MnAu2 (I4/mmm, No. 139), at p = 10 GPa; PBE; lowest q = 0 optical phonon frequency ν_opt (minus sign if imaginary): 121.7 cm^-1
ordered K0.5Rb0.5Au (Fm-3m, No. 225); LDA; lowest q = 0 optical phonon frequency ν_opt (minus sign if imaginary): 34.68 cm^-1
MoSSe (P63mc, No. 186), +0.75% (0001) biaxial strain; PBE+D3(BJ); lowest q = 0 optical phonon frequency ν_opt (minus sign if imaginary): 32.34 cm^-1; average ε_∞: 13.81
Mg2ZnO3 (P-3m1), +1.6% uniaxial strain along [0001]; r2SCAN; lowest q = 0 optical phonon frequency ν_opt (minus sign if imaginary): 135.2 cm^-1; average ε_∞: 3.470; static refractive index n(0) averaged over directions: 1.863; birefringence Δn (n_e − n_o): -0.007
beta-gallium selenide (P63/mmc, No. 194), -0.8% (0001) biaxial strain; PBE+D3(BJ); lowest q = 0 optical phonon frequency ν_opt (minus sign if imaginary): 19.44 cm^-1
Zn3SSeTe (P3m1); PET-MAD-S 1.6 (machine-learned potential); lowest q = 0 optical phonon frequency ν_opt (minus sign if imaginary): 47.57 cm^-1
Cd3In2O6 (R3m, No. 160); MACE-MPA-0 (machine-learned potential); lowest q = 0 optical phonon frequency ν_opt (minus sign if imaginary): 34.61 cm^-1
SnZnSeTe (P3m1, No. 156); WC; lowest q = 0 optical phonon frequency ν_opt (minus sign if imaginary): 18.50 cm^-1
CoAgGe2 (Pmn21, No. 31); PET-OMat-S (machine-learned potential); lowest q = 0 optical phonon frequency ν_opt (minus sign if imaginary): 39.25 cm^-1
TiSnS4 (P-3m1, No. 164), +1.6% (0001) biaxial strain; PBE+D3(BJ); lowest q = 0 optical phonon frequency ν_opt (minus sign if imaginary): 33.86 cm^-1
Hf2ZrSnS8 (P2/m); MACE-MPA-0+D3(BJ) (machine-learned potential); lowest q = 0 optical phonon frequency ν_opt (minus sign if imaginary): 25.69 cm^-1
ordered Si0.5Ge0.5 (Pmna, No. 53), [100], [010] shear strain component = +4.5%; PW91; lowest q = 0 optical phonon frequency ν_opt (minus sign if imaginary): 71.80 cm^-1
Ag3Co3Sn2 (R3m); SevenNet-l3i5 (machine-learned potential); lowest q = 0 optical phonon frequency ν_opt (minus sign if imaginary): 45.22 cm^-1
Bi2InN3 (P-3m1, No. 164); PET-OMat-S (machine-learned potential); lowest q = 0 optical phonon frequency ν_opt (minus sign if imaginary): -126.3 cm^-1
LiPF4 (P-43m, No. 215); PBEsol; lowest q = 0 optical phonon frequency ν_opt (minus sign if imaginary): -229.9 cm^-1; average ε_∞: 2.490; static refractive index n(0) averaged over directions: 1.578; birefringence Δn (n_e − n_o): 0.000
ordered Sn0.25Si0.75 (P21/m, No. 11); PBEsol; lowest q = 0 optical phonon frequency ν_opt (minus sign if imaginary): 31.76 cm^-1